With HSE06+D3(BJ), we obtain for a 2D sheet of Cu2Te3Ti in P2_1/m (N = 2 layers) (remark: doubtful) a calculated VBM–CBM gap of 0.4 eV.

Calculations on substitutional Te on the Hf site in cubic hafnium(IV) nitride (1 in every 24 substituted) with LDA (remark: doubtful: it includes the strain energy of another functional's geometry) yield a substitution energy E_sub of 8.3 eV.

With LDA, we obtain for Nb3Ni8Rh4W in I4/mmm (remark: doubtful: it includes the strain energy of another functional's geometry) a WRhNi2–NbRhNi2 mixing energy (P4/mmm endmembers as reference) of 3.215 meV atom⁻¹.

With PET-OMAD-S (machine-learned potential), we obtain for the Au4Si(0 0 1) surface in C222_1 (3.9 Å thick) (remark: doubtful) an E_surf of 1.2 J/m^2.

Calculations on Cd substituting for As (6-fold site) in α-As2Te3 in C2/m (1 in 12) with HSE06+D3(BJ) yield a calculated largest gap near EF of 0.820 eV and a calculated HOMO-LUMO energy gap ΔEHL of 0.000 eV. When undoped As2Te3 (C2/m) is measured, the band gap is 1.0 eV (298 K).

Calculations on a neutral Fe-on-Ni antisite (next to 2 Fe, 2 Ga and 8 Ni) in FeGaNi6 in P4/mmm (supercell of 32 atoms) with r²SCAN yield a mean outward NN displacement Δr around the defect of 0.012 Å and a displacement d_max of the most displaced host atom of 0.036 Å.

With r2SCAN+D3(BJ), we obtain for ordered In0.875Ga0.125S in Cm (remark: doubtful: it includes the strain energy of another functional's geometry) a formation enthalpy of -0.7 eV/atom.

With WC, we obtain for substitutional Br on the S site in ReSSe in I-4m2 (1 in every 8 substituted) (remark: doubtful: the moment doesn't fit the electron count, so bands are partly filled on this k-mesh) a cell spin magnetic moment of 0.889 μB and a maximum local spin moment of 0.252 μB.